Calculated properties

compound, symmetry, method, shortest distance between two atoms [Å]
Cd3SSe2, Cc, hybrid DFT (HSE06), 2.555